Computed values

Calculations on the InCl(PH₃) + Cl⁻ channel of DEA to gaseous InCl₂(PH₃) with PBE0-D3(BJ)//ωB97X-D3(BJ) (remark: not checked against measurements) yield a thermodynamic threshold energy at 0 K of -1.34 eV. With ωB97M-V//ωB97X-D3(BJ), we obtain for the gas-phase dissociative ionization e⁻ + BaF → Ba⁺ + F + 2 e⁻ (remark: not checked against measurements) a thermodynamic threshold energy at 0 K of 11.11 eV.